First-principles data

| compound | symmetry | functional | reflectivity at 450 nm [%] | reflectivity at 550 nm [%] | reflectivity at 633 nm [%] | reflectivity at 650 nm [%] |
|---|---|---|---|---|---|---|
| LaRh5Sb2 | Immm | DFT-r2SCAN | 52 | 60 | 61 | 60 |
| Sc3N2 | P-3m1 | DFT-r2SCAN | 20 | 39 | 50 | 51 |
| Mn3Rh | I4/mmm | DFT-r2SCAN | 56 | 59 | 59 | 59 |
| Tl3(SeO4)2 | R-3m | r²SCAN+rVV10 | 14 | 13 | 11 | 11 |
| Y2CoGe3 | Cm | DFT-r2SCAN | 48 | 51 | 54 | 54 |
| AgZn5Al2 | Pbam | DFT-r2SCAN | 73 | 83 | 91 | 91 |
| Y4PNSe2 | P2/m | DFT-r2SCAN | 25 | 16 | 22 | 25 |
| SrIrPdAl5 | Imm2 | DFT-r2SCAN | 49 | 52 | 63 | 65 |
| Mg2NbPd3 | P4/mmm | DFT-r2SCAN | 57 | 57 | 67 | 67 |
| ordered Ba0.5Ca0.5Sn | Cmcm | DFT-r2SCAN | 49 | 48 | 46 | 46 |
| LaRhPt4 | Cmmm | DFT-r2SCAN | 60 | 61 | 64 | 64 |
| La2Rh3PdIn2 | P3m1 | DFT-r2SCAN | 52 | 53 | 52 | 52 |
| La2Ir3CuAs4 | P-4m2 | DFT-r2SCAN | 40 | 36 | 40 | 41 |
| CaPd2Bi2 | P2_1/m | DFT-r2SCAN | 40 | 44 | 50 | 52 |
| HfZnGaAl | Pmmm | DFT-r2SCAN | 55 | 54 | 49 | 48 |
| Bi5Cu4S10 | C2/m | DFT-r2SCAN | 43 | 40 | 39 | 38 |